LiSc2RuO6 (P21/c), Ti substituting for Sc, 1 in 8 | r2SCAN meta-GGA (remark: not the ground state) | lattice parameter a: 4.995 Å | b: 5.273 Å | c: 9.101 Å | ⟨d_NN⟩ (dopant site, 6-fold coordination): 2.027 Å | per-atom volume change ΔV/V_0: -0.186 %
orthorhombic Nb₃Mo₁₃ (Amm2), Mo-site Mn (site 6 of 7), substitution level 1/26 | HSE06 hybrid DFT | energy of substitution: 2.33 eV
cubic V₃SbRh₁₂ (Im3̄m) | PET-OMAD-S (machine-learned potential) | atomic volume: 13.6 Å³/atom
orthorhombic Cr₂CO (Cmcm) | r2SCAN meta-GGA (remark: doubtful: the cells may be in different spin or electronic states, so their differences needn't come from the stated change) | density of states within about 0.4 eV of the Fermi energy: 0.537 states/eV per atom | spin polarization near the Fermi level: 67.38 % | largest local spin magnetic moment μ_spin: 2.668 μ_B